compound  case  functional  remark  result
VReSi4  (100) film, ~8 Å thick ({001} of the parent tetragonal lattice), outermost Si replaced by Ge  GGA-PBEsol  -  mean density of states in a window of roughly ±0.2 eV centred on EF 0.759 states/eV per atom
rock-salt manganous oxide  (001) face, film thickness 10.8 Å  optB88-vdW  not the ground state  electron work function 3.04 eV